Calculated properties

We ran r2SCAN+D4 on trigonal HfSeS (P3m1) and found that its formation energy per atom is -1.68 eV/atom. When hexagonal YbAgGe (P-62m) is calculated with GGA-PBEsol, the formation energy per atom is -0.56 eV/atom.